Relaxed structures from a DFT study of interstitial Zr at the Frank partial of vacancy type in Si (Fd-3m)

They can include metastable forms and reference structures, such as a clean host or a free molecule. Learned potentials proposed many of the starting structures, and made any amorphous part.

The defect in the dipole's cell (Si616Zr, charge +1, net moment 1 μB), relaxed in r2SCAN:
617
Lattice="21.269 -20.057 -2.2998 19.0102 20.057 1.6686 0 0 15.3992" pbc="T T T"
Si 31.864 -7.1 -0.557
Si 34.046 -6.109 -0.589
Si 34.071 -3.727 -0.616
Si 29.566 -3.424 -0.591
Si 36.282 -2.806 -0.618
Si 22.984 -13.398 -0.359
Si 23.013 -11.049 -0.365
Si 29.711 -10.623 -0.449
Si 25.242 -10.194 -0.396
Si 25.266 -7.844 -0.399
Si 20.738 -7.298 -0.36
Si 27.457 -6.884 -0.441
Si 20.729 -4.992 -0.358
Si 27.455 -4.533 -0.424
Si 22.931 -4.224 -0.369
Si 18.605 -1.136 -0.376
Si 18.426 -17.284 -0.327
Si 20.699 -16.531 -0.34
Si 20.728 -14.181 -0.335
Si 16.19 -13.293 -0.292
Si 16.202 -10.934 -0.288
Si 18.484 -10.331 -0.326
Si 18.499 -8.014 -0.337
Si 14.02 -6.864 -0.29
Si 14.037 -4.533 -0.329
Si 16.345 -4.165 -0.347
Si 22.757 -1.943 -0.303
Si 11.756 -9.681 -0.181
Si 11.728 -7.298 -0.156
Si 24.871 -1.131 -0.237
Si 24.765 1.139 -0.196
Si 7.348 -6.03 -0.077
Si 7.384 -3.619 -0.039
Si 9.657 -2.877 -0.045
Si 2.811 -0.382 0.047
Si 27.016 1.436 -0.023
Si 7.307 0.438 0.132
Si 9.543 -0.347 0.243
Si 30.87 -0.067 1.11
Si 33.119 -0.574 1.229
Si 32.959 -2.985 1.322
Si 13.185 -1.363 1.271
Si 39.694 -0.385 1.309
Si 37.446 0.386 1.287
Si 30.732 -6.395 1.386
Si 30.752 -3.983 1.362
Si 15.463 -1.139 1.426
Si 32.876 3.709 1.393
Si 32.929 6.119 1.425
Si 26.362 -13.272 1.538
Si 26.389 -10.9 1.525
Si 28.574 -9.914 1.486
Si 28.609 -7.532 1.48
Si 24.123 -7.149 1.535
Si 24.123 -4.817 1.548
Si 26.316 -3.874 1.522
Si 15.439 1.125 1.522
Si 30.549 3.268 1.451
Si 28.522 7.474 1.55
Si 28.501 9.835 1.548
Si 21.85 -17.292 1.583
Si 24.109 -16.495 1.573
Si 17.309 -14.123 1.622
Si 24.131 -14.135 1.564
Si 19.587 -13.426 1.595
Si 19.617 -11.085 1.594
Si 21.872 -10.321 1.565
Si 15.111 -10.075 1.646
Si 21.894 -7.988 1.561
Si 15.109 -7.733 1.629
Si 17.4 -7.235 1.591
Si 17.422 -4.938 1.578
Si 19.641 -4.225 1.57
Si 12.965 -3.646 1.594
Si 19.619 -1.919 1.558
Si 21.763 -1.148 1.618
Si 17.547 1.946 1.595
Si 23.954 4.206 1.647
Si 26.255 6.943 1.618
Si 24.071 10.994 1.62
Si 24.087 13.355 1.629
Si 12.837 -10.614 1.723
Si 26.135 -1.564 1.659
Si 21.723 1.154 1.658
Si 17.361 4.223 1.673
Si 12.774 4.407 1.736
Si 26.256 4.602 1.659
Si 19.559 5.006 1.663
Si 19.545 7.312 1.672
Si 14.99 7.791 1.711
Si 21.78 8.046 1.653
Si 15.023 10.148 1.714
Si 21.793 10.364 1.65
Si 17.247 11.033 1.685
Si 17.277 13.385 1.684
Si 19.529 14.184 1.664
Si 19.557 16.534 1.672
Si 21.829 17.292 1.664
Si 8.402 -6.956 1.839
Si 10.653 -6.349 1.795
Si 10.66 -3.935 1.839
Si 23.87 1.933 1.758
Si 12.801 6.781 1.751
Si 10.566 10.56 1.767
Si 3.969 -3.547 1.914
Si 6.239 -2.793 1.903
Si 27.796 0.132 1.938
Si 3.985 2.797 1.947
Si 10.69 3.136 1.931
Si 6.223 3.652 1.936
Si 6.233 6.043 1.909
Si 8.414 7.034 1.876
Si 6.188 -0.384 2.032
Si 3.949 0.406 1.983
Si 10.564 0.675 2.225
Si 29.736 -0.818 2.983
Si 12.608 -0.117 3.138
Si 36.285 -2.806 3.239
Si 36.335 -0.407 3.215
Si 34.106 0.385 3.181
Si 31.871 -7.106 3.31
Si 34.046 -6.099 3.278
Si 34.067 -3.711 3.268
Si 29.573 -3.252 3.27
Si 34.016 2.814 3.281
Si 36.287 3.565 3.272
Si 29.712 -10.624 3.406
Si 27.467 -6.838 3.413
Si 27.487 -4.469 3.431
Si 16.461 -1.9 3.37
Si 14.23 1.579 3.441
Si 29.585 4.133 3.422
Si 29.604 6.513 3.446
Si 31.868 7.057 3.368
Si 18.427 -17.281 3.523
Si 20.7 -16.528 3.511
Si 20.731 -14.178 3.515
Si 22.987 -13.393 3.492
Si 23.018 -11.043 3.486
Si 18.476 -10.34 3.524
Si 25.247 -10.18 3.455
Si 18.495 -8.021 3.513
Si 25.277 -7.824 3.454
Si 20.736 -7.299 3.49
Si 20.731 -4.992 3.492
Si 14.036 -4.537 3.52
Si 16.343 -4.167 3.502
Si 22.933 -4.218 3.481
Si 22.794 -1.934 3.532
Si 18.604 -1.138 3.471
Si 18.562 1.161 3.517
Si 25.163 10.138 3.538
Si 27.427 10.725 3.49
Si 16.178 -13.317 3.556
Si 16.193 -10.953 3.561
Si 14.017 -6.869 3.559
Si 24.913 -1.114 3.585
Si 20.706 1.937 3.576
Si 27.312 3.705 3.585
Si 13.976 3.861 3.635
Si 20.657 4.242 3.581
Si 16.165 4.812 3.608
Si 22.873 4.968 3.579
Si 16.159 7.137 3.628
Si 22.882 7.268 3.574
Si 25.165 7.792 3.551
Si 18.382 7.991 3.602
Si 18.399 10.323 3.605
Si 13.883 10.858 3.648
Si 20.649 11.101 3.58
Si 13.913 13.23 3.642
Si 20.676 13.439 3.585
Si 16.133 14.123 3.613
Si 22.95 14.149 3.562
Si 16.155 16.487 3.609
Si 18.409 17.295 3.601
Si 11.755 -9.693 3.666
Si 11.727 -7.308 3.693
Si 24.9 1.153 3.681
Si 11.665 7.47 3.689
Si 11.704 9.855 3.687
Si 7.346 -6.025 3.776
Si 7.383 -3.616 3.812
Si 9.656 -2.876 3.805
Si 27.186 1.391 3.817
Si 9.545 3.881 3.85
Si 9.556 6.307 3.8
Si 2.81 -0.381 3.897
Si 0.562 0.389 3.875
Si 7.36 2.871 3.864
Si 7.306 0.439 3.983
Si 9.543 -0.346 4.094
Si 30.746 0.35 4.918
Si 13.185 -1.364 5.119
Si 32.972 -0.451 5.061
Si 37.46 0.391 5.149
Si 30.725 -6.366 5.229
Si 30.742 -3.94 5.193
Si 32.912 -2.896 5.166
Si 39.703 -0.384 5.166
Si 30.607 2.931 5.228
Si 32.881 3.657 5.228
Si 28.573 -9.903 5.334
Si 28.611 -7.516 5.328
Si 15.464 -1.14 5.274
Si 32.913 6.084 5.269
Si 21.848 -17.29 5.435
Si 24.108 -16.493 5.424
Si 24.132 -14.132 5.414
Si 19.586 -13.426 5.445
Si 26.362 -13.268 5.388
Si 19.615 -11.087 5.443
Si 26.39 -10.894 5.375
Si 21.87 -10.322 5.415
Si 21.892 -7.989 5.411
Si 17.394 -7.241 5.44
Si 24.119 -7.148 5.385
Si 17.418 -4.943 5.427
Si 24.119 -4.82 5.398
Si 19.638 -4.229 5.418
Si 26.308 -3.873 5.376
Si 12.964 -3.648 5.443
Si 19.627 -1.923 5.398
Si 15.442 1.124 5.367
Si 17.551 1.944 5.437
Si 28.534 7.421 5.382
Si 28.507 9.796 5.395
Si 17.307 -14.126 5.473
Si 15.104 -10.088 5.494
Si 15.104 -7.744 5.477
Si 26.089 -1.578 5.533
Si 21.773 -1.153 5.451
Si 21.728 1.148 5.502
Si 17.363 4.221 5.521
Si 23.944 4.189 5.505
Si 26.239 4.585 5.504
Si 19.56 5.004 5.51
Si 26.257 6.923 5.468
Si 19.544 7.31 5.521
Si 21.779 8.044 5.502
Si 21.793 10.363 5.499
Si 17.247 11.033 5.536
Si 24.07 10.993 5.47
Si 17.277 13.386 5.535
Si 24.086 13.354 5.479
Si 19.529 14.185 5.515
Si 19.558 16.535 5.523
Si 21.829 17.293 5.515
Si 12.829 -10.634 5.57
Si 10.653 -6.353 5.641
Si 23.875 1.913 5.584
Si 12.775 4.406 5.586
Si 12.802 6.78 5.601
Si 14.991 7.789 5.562
Si 15.024 10.146 5.567
Si 10.569 10.556 5.625
Si 8.403 -6.964 5.682
Si 10.66 -3.937 5.687
Si 8.415 7.034 5.729
Si 3.969 -3.545 5.764
Si 6.237 -2.789 5.752
Si 27.706 0.129 5.826
Si 3.946 0.408 5.835
Si 3.984 2.798 5.798
Si 10.691 3.136 5.781
Si 6.222 3.652 5.787
Si 6.233 6.042 5.761
Si 6.186 -0.381 5.883
Si 10.566 0.675 6.074
Si 29.722 -0.685 6.788
Si 12.611 -0.117 6.987
Si 34.074 0.395 7.014
Si 31.869 -7.094 7.146
Si 34.038 -6.072 7.116
Si 34.046 -3.673 7.097
Si 29.59 -3.165 7.093
Si 36.276 -2.799 7.085
Si 36.311 -0.403 7.055
Si 34.015 2.814 7.139
Si 36.286 3.565 7.124
Si 16.465 -1.901 7.216
Si 29.616 3.988 7.214
Si 31.86 7.031 7.211
Si 22.987 -13.391 7.341
Si 23.02 -11.039 7.334
Si 29.712 -10.619 7.251
Si 25.25 -10.172 7.304
Si 25.284 -7.813 7.301
Si 20.731 -7.304 7.339
Si 27.476 -6.814 7.262
Si 20.724 -4.997 7.341
Si 27.508 -4.435 7.274
Si 22.924 -4.224 7.329
Si 18.61 -1.14 7.314
Si 14.234 1.578 7.287
Si 29.614 6.418 7.256
Si 27.429 10.714 7.325
Si 18.419 -17.281 7.377
Si 20.696 -16.528 7.363
Si 20.73 -14.178 7.365
Si 16.174 -13.32 7.407
Si 16.19 -10.957 7.411
Si 18.473 -10.343 7.373
Si 18.491 -8.025 7.362
Si 14.016 -6.871 7.406
Si 14.035 -4.539 7.368
Si 16.342 -4.168 7.35
Si 22.758 -1.944 7.387
Si 24.865 -1.122 7.447
Si 18.557 1.159 7.362
Si 20.699 1.933 7.415
Si 27.315 3.681 7.422
Si 20.651 4.239 7.431
Si 22.863 4.966 7.426
Si 22.881 7.265 7.421
Si 25.165 7.788 7.393
Si 25.163 10.134 7.385
Si 20.649 11.101 7.429
Si 20.676 13.439 7.434
Si 22.949 14.149 7.411
Si 11.753 -9.697 7.51
Si 11.725 -7.311 7.539
Si 24.847 1.144 7.539
Si 13.978 3.858 7.484
Si 16.167 4.809 7.457
Si 16.16 7.134 7.477
Si 11.668 7.465 7.541
Si 18.382 7.99 7.451
Si 11.708 9.849 7.541
Si 18.399 10.322 7.455
Si 13.885 10.857 7.501
Si 13.917 13.23 7.498
Si 16.135 14.123 7.466
Si 16.157 16.488 7.463
Si 18.41 17.296 7.453
Si 7.346 -6.023 7.617
Si 7.383 -3.615 7.658
Si 9.657 -2.876 7.653
Si 0.563 0.39 7.732
Si 27.123 1.383 7.697
Si 7.361 2.87 7.715
Si 9.546 3.879 7.7
Si 9.558 6.305 7.651
Si 2.811 -0.381 7.751
Si 7.308 0.439 7.833
Si 9.544 -0.347 7.942
Si 30.718 0.344 8.788
Si 32.953 -0.443 8.91
Si 30.737 -3.933 9.015
Si 32.906 -2.889 9.018
Si 13.189 -1.364 8.967
Si 39.687 -0.383 9.015
Si 37.436 0.39 8.997
Si 30.725 -6.36 9.064
Si 15.469 -1.139 9.121
Si 30.606 2.911 9.107
Si 32.874 3.654 9.084
Si 32.909 6.079 9.12
Si 26.362 -13.268 9.236
Si 26.39 -10.894 9.222
Si 28.573 -9.902 9.18
Si 28.612 -7.515 9.172
Si 24.118 -7.15 9.232
Si 24.117 -4.822 9.243
Si 26.306 -3.878 9.218
Si 15.441 1.124 9.216
Si 28.537 7.398 9.188
Si 28.509 9.78 9.221
Si 21.848 -17.291 9.284
Si 24.108 -16.494 9.273
Si 17.304 -14.125 9.324
Si 24.132 -14.132 9.263
Si 19.584 -13.427 9.294
Si 19.614 -11.087 9.292
Si 21.869 -10.323 9.263
Si 15.105 -10.083 9.342
Si 21.891 -7.991 9.259
Si 15.103 -7.739 9.326
Si 17.394 -7.24 9.289
Si 17.416 -4.943 9.276
Si 19.635 -4.229 9.268
Si 12.965 -3.647 9.291
Si 19.612 -1.924 9.253
Si 21.754 -1.153 9.308
Si 17.55 1.943 9.284
Si 23.942 4.192 9.349
Si 26.242 4.585 9.337
Si 26.256 6.922 9.31
Si 21.778 8.045 9.347
Si 21.793 10.363 9.347
Si 24.07 10.994 9.315
Si 24.086 13.355 9.326
Si 12.83 -10.625 9.418
Si 26.063 -1.588 9.38
Si 21.693 1.146 9.353
Si 23.83 1.92 9.43
Si 17.362 4.22 9.372
Si 12.777 4.401 9.435
Si 19.559 5.003 9.361
Si 19.544 7.309 9.37
Si 14.993 7.786 9.412
Si 15.027 10.143 9.416
Si 17.249 11.032 9.386
Si 17.279 13.385 9.386
Si 19.531 14.185 9.365
Si 19.558 16.535 9.375
Si 21.829 17.294 9.366
Si 8.402 -6.958 9.521
Si 10.653 -6.351 9.488
Si 10.66 -3.936 9.536
Si 12.805 6.774 9.45
Si 10.568 10.564 9.467
Si 3.97 -3.547 9.614
Si 6.239 -2.792 9.602
Si 3.985 2.798 9.648
Si 10.693 3.133 9.63
Si 6.223 3.653 9.636
Si 6.234 6.044 9.61
Si 8.415 7.037 9.576
Si 6.189 -0.384 9.733
Si 27.68 0.11 9.679
Si 3.952 0.407 9.685
Si 10.568 0.673 9.924
Si 29.684 -0.764 10.615
Si 12.613 -0.119 10.836
Si 34.047 -3.689 10.938
Si 29.578 -3.212 10.929
Si 36.272 -2.801 10.935
Si 36.29 -0.403 10.91
Si 34.042 0.386 10.879
Si 31.871 -7.106 10.978
Si 34.039 -6.084 10.958
Si 33.999 2.812 11
Si 36.276 3.563 10.98
Si 29.59 4.059 11.05
Si 29.712 -10.624 11.096
Si 25.28 -7.821 11.148
Si 27.471 -6.831 11.108
Si 27.5 -4.459 11.114
Si 16.461 -1.899 11.07
Si 14.236 1.577 11.14
Si 29.604 6.465 11.088
Si 31.861 7.043 11.057
Si 18.419 -17.283 11.227
Si 20.695 -16.529 11.212
Si 20.729 -14.179 11.214
Si 22.986 -13.393 11.19
Si 23.018 -11.042 11.183
Si 18.481 -10.334 11.222
Si 25.248 -10.178 11.152
Si 18.495 -8.017 11.211
Si 20.734 -7.301 11.188
Si 20.725 -4.995 11.19
Si 14.036 -4.535 11.218
Si 16.343 -4.166 11.201
Si 22.926 -4.225 11.177
Si 22.747 -1.946 11.242
Si 18.604 -1.138 11.17
Si 18.545 1.161 11.217
Si 25.163 7.794 11.235
Si 25.163 10.139 11.231
Si 27.427 10.723 11.151
Si 16.189 -13.296 11.258
Si 16.199 -10.937 11.26
Si 14.018 -6.866 11.256
Si 24.853 -1.121 11.294
Si 20.684 1.937 11.269
Si 27.304 3.698 11.267
Si 13.978 3.857 11.335
Si 20.654 4.243 11.283
Si 16.166 4.807 11.308
Si 22.869 4.973 11.273
Si 16.162 7.132 11.327
Si 22.88 7.271 11.268
Si 18.383 7.989 11.301
Si 18.401 10.321 11.305
Si 13.883 10.861 11.343
Si 20.65 11.1 11.279
Si 13.912 13.238 11.333
Si 20.677 13.438 11.284
Si 16.132 14.126 11.313
Si 22.951 14.148 11.26
Si 16.15 16.491 11.31
Si 18.405 17.296 11.301
Si 11.755 -9.686 11.358
Si 11.727 -7.301 11.389
Si 24.812 1.146 11.37
Si 11.668 7.465 11.386
Si 11.709 9.848 11.38
Si 7.348 -6.03 11.468
Si 7.385 -3.619 11.509
Si 9.658 -2.878 11.503
Si 27.08 1.402 11.512
Si 9.546 3.878 11.548
Si 9.558 6.304 11.498
Si 2.811 -0.382 11.596
Si 0.563 0.389 11.574
Si 7.361 2.87 11.563
Si 7.309 0.438 11.682
Si 9.545 -0.348 11.792
Si 30.656 0.07 12.64
Si 13.186 -1.363 12.82
Si 32.941 -0.51 12.772
Si 37.449 0.388 12.836
Si 30.732 -6.395 12.903
Si 30.744 -3.984 12.85
Si 32.92 -2.942 12.876
Si 39.696 -0.385 12.858
Si 32.898 3.709 12.949
Si 28.574 -9.915 13.027
Si 28.612 -7.533 13.016
Si 15.465 -1.14 12.975
Si 30.578 3.249 13.022
Si 32.925 6.122 12.973
Si 28.52 7.464 13.01
Si 21.85 -17.292 13.131
Si 24.109 -16.496 13.121
Si 24.131 -14.135 13.112
Si 19.586 -13.426 13.144
Si 26.362 -13.272 13.085
Si 19.616 -11.086 13.142
Si 26.389 -10.9 13.071
Si 21.87 -10.323 13.113
Si 21.891 -7.99 13.109
Si 17.402 -7.232 13.14
Si 24.119 -7.154 13.081
Si 17.421 -4.936 13.127
Si 24.115 -4.824 13.093
Si 19.64 -4.224 13.119
Si 26.312 -3.893 13.065
Si 12.965 -3.647 13.143
Si 19.615 -1.919 13.107
Si 15.441 1.124 13.072
Si 17.549 1.944 13.144
Si 28.5 9.828 13.06
Si 17.306 -14.121 13.174
Si 15.118 -10.065 13.194
Si 15.11 -7.725 13.177
Si 26.042 -1.6 13.23
Si 21.759 -1.149 13.165
Si 21.686 1.152 13.206
Si 17.361 4.221 13.223
Si 23.949 4.214 13.204
Si 26.253 4.607 13.182
Si 19.559 5.005 13.211
Si 26.251 6.945 13.158
Si 19.545 7.311 13.221
Si 21.78 8.045 13.199
Si 21.794 10.364 13.198
Si 17.248 11.033 13.234
Si 24.072 10.994 13.165
Si 17.278 13.385 13.233
Si 24.087 13.354 13.176
Si 19.53 14.184 13.213
Si 19.558 16.534 13.221
Si 21.829 17.293 13.213
Si 12.841 -10.594 13.271
Si 10.654 -6.351 13.341
Si 23.818 1.944 13.26
Si 12.775 4.404 13.285
Si 12.802 6.779 13.3
Si 14.992 7.788 13.258
Si 15.025 10.145 13.26
Si 10.569 10.556 13.308
Si 8.403 -6.961 13.379
Si 10.66 -3.936 13.387
Si 8.415 7.033 13.423
Si 3.97 -3.547 13.463
Si 6.239 -2.794 13.451
Si 27.667 0.103 13.451
Si 3.95 0.406 13.532
Si 3.985 2.797 13.496
Si 10.691 3.135 13.48
Si 6.223 3.652 13.485
Si 6.233 6.042 13.458
Si 6.188 -0.385 13.581
Si 10.566 0.674 13.774
Si 29.592 -1.1 14.347
Si 36.312 -0.406 14.743
Si 12.61 -0.118 14.688
Si 34.071 0.381 14.699
Si 36.277 3.565 14.83
Si 16.462 -1.898 14.921
Zr 29.604 1.496 14.911
Si 34 2.815 14.856
Si 31.879 7.081 14.916
Si 14.231 1.579 14.991
Si 29.64 4.36 14.969
Si 29.58 6.685 14.961
Si 27.429 10.718 15.019
Si 18.554 1.162 15.074
Si 20.695 1.94 15.132
Si 27.342 3.761 15.115
Si 20.652 4.245 15.133
Si 22.866 4.975 15.128
Si 22.881 7.274 15.123
Si 25.166 7.798 15.094
Si 25.162 10.142 15.085
Si 20.65 11.1 15.129
Si 20.676 13.438 15.134
Si 22.951 14.148 15.11
Si 18.408 17.295 15.149
Si 13.976 3.86 15.185
Si 16.165 4.811 15.158
Si 16.159 7.136 15.177
Si 11.665 7.469 15.237
Si 18.383 7.991 15.151
Si 11.704 9.854 15.232
Si 18.4 10.323 15.154
Si 13.883 10.856 15.19
Si 13.914 13.228 15.178
Si 16.133 14.123 15.161
Si 16.154 16.488 15.155
Si 9.557 6.306 15.348
Si 0.563 0.388 15.423
Si 7.36 2.87 15.413
Si 9.545 3.88 15.399
